Computed values

| Formula | Space group | Case | Functional | Remark | Result |
|---|---|---|---|---|---|
| CdZn3Se4 | P-43m | - | HSE06 hybrid DFT | - | cell volume per atom 24.5 Å3/atom |
| ZnMgBa | No. 129 | in the BaMgAu lattice | r2SCAN meta-GGA | - | electrical resistivity at 300 K 31.6 uOhm cm |
| AlZn2Ca | No. 166 | in the CaCu2Al lattice | GGA-PBEsol | - | phonon-limited basal-plane resistivity at room temperature 15.26 uOhm cm; phonon-induced electrical resistivity in the c direction at room temperature 30.76 uOhm cm; electron-phonon coupling strength λ 0.589; average distance an electron travels between collisions at room temperature 6.177 nm |
| WSnS4 | No. 160 | - | r²SCAN+D3(BJ) | - | theoretical density 5.914 g/cc; mean nearest-neighbour (NN) spacing 2.494 Å; a 3.367 Å; c lattice constant 36.97 Å; W-site bond length averaged over the 6 nearest neighbours 2.455 Å |
| AlGa4InP6 | No. 156 | - | PET-OMat-S (machine-learned potential) | - | E_form -0.41 eV per atom |
| SrMgGa4 | P6/mmm | - | PET-MAD-S 1.6 (machine-learned potential) | - | isotropic shear modulus μ (Hill approximation) 18.75 GPa; polycrystalline Young's modulus (Hill) 50.10 GPa; C11 73.83 GPa; C12 54.44 GPa; C13 27.63 GPa; C33 91.61 GPa |
| AlNiRuMn | No. 216 | [001] axis strained uniaxially by +2.25% | r²SCAN+rVV10 | - | theoretical energy band gap 0.00 eV |
| YRuAl2 | Cmcm | - | HSE06 hybrid DFT | without LO-TO splitting | maximum zone-center phonon frequency (no LO-TO splitting) 336 cm-1 |